Calculated properties

Q: What does DFT (r2SCAN) give for Te substituting for Se (next to 3 Cd and 1 Mg) in MgCd6ZnSe8 in P-42m (1 in 16)?
A: The a-axis length is 6.080 Å, the lattice constant c is 12.14 Å, the mean distance between the dopant and its 4 nearest neighbours is 2.781 Å and the relative change in volume per atom is 1.364 %.

Task: estimate the r²SCAN+D3(BJ)-ATM result for the (100) face of zirconium tin sulfide (ZrSnS₄) in P2₁, no. 4 (12.5 Å film).
Answer: surface energy σ 0.59 J/m²

Q: What does HSE06+D3(BJ) give for Pb_In (site 1 of 4) in In₄Ga₄Se₇Te in Pm, no. 6 (12.5% Pb)?
A: The calculated widest DOS gap near the Fermi level E_F is 0.252 eV and the calculated occupied-unoccupied gap is 0.000 eV.

Task: estimate the DFT (LDA) result for N substituting for As in In2AsSb in P4/nmm (1 in 8) (remark: doubtful: it includes the strain energy of another functional's geometry).
Answer: ΔE_sub 1.64 eV

Q: What does DFT (r2SCAN) give for Li3CeBi2 in P-3m1?
A: The magnetization M is 0.17 Bohr magnetons per atom.

Task: estimate the SOGGA11 result for Co_Fe⁰ in FeCoPt₂ intermetallic in I4/mmm, no. 139 (32-atom cell).
Answer: average DOS within approximately ±0.4 eV of the Fermi level 1.029 states/eV per atom, spin polarisation in the vicinity of the Fermi level -51.39 %, cell spin magnetic moment 43.54 μ_B and maximum spin magnetic moment on a single atom 3.007 μ_B

Task: estimate the DFT (r2SCAN) result for Hf₂Al intermetallic in P6₃/mmc, no. 194.
Answer: calculated VBM–CBM gap 0.00 eV

Q: What does r²SCAN+rVV10 give for the (001) face of MnCoPt₂Ni₂ intermetallic in P2/m, no. 10 (12.7 Å film)?
A: The electron work function is 4.93 eV.

Task: estimate the DFT (r2SCAN) result for the (010) surface of Sr3In4Al2 in C2/m (9.7 Å film).
Answer: mean distance to the closest neighbouring atom 3.008 Å, vertical distance between the film's topmost and bottommost nuclei 7.628 Å and shortest interatomic distance 2.744 Å

Task: estimate the PET-OMAD-S (machine-learned potential) result for Zn_Ag in silver copper indium telluride (AgCuIn₂Te₄) in I4̄2m, no. 121 (1 in 4).
Answer: ΔE_sub -0.28 eV

Q: What does DFT (r2SCAN) give for the (11-20) surface of Ni3Au2CuSn6 in P-31m (7.0 Å film)?
A: The mean distance to the closest neighbouring atom is 2.547 Å, the vertical distance between the film's topmost and bottommost nuclei is 5.606 Å and the shortest interatomic distance is 2.524 Å.

Q: What does DFT (LDA) give for Bi_Sn (site 2 of 4) in Sn₄GeSi₇ in P1, no. 1 (1 in 12)?
A: The average DOS within approximately ±0.4 eV of the Fermi level is 0.160 states/eV per atom.

Task: estimate the BLYP result for Sc2Hf2N3 in P-1.
Answer: average DOS within approximately ±0.4 eV of the Fermi level 0.329 states/eV per atom

Q: What does DFT-PBEsol give for Pb substituting for Al in ThNiAl in P31m (1 in 9)?
A: The average DOS within approximately ±0.4 eV of the Fermi level is 0.616 states/eV per atom.

Task: estimate the hybrid DFT (HSE06) result for a thin film exposing the (110) face of La₃RhAu intermetallic (about 12 Å thick (on the ordered crystal's own axes), with Y for the outermost La).
Answer: average DOS within approximately ±0.2 eV of the Fermi level 0.843 states/eV per atom

Task: estimate the HISS result for Pt substituting for Rh in Mg2NbRh4In in P4/mmm (1 in 16).
Answer: average DOS within approximately ±0.4 eV of the Fermi level 0.241 states/eV per atom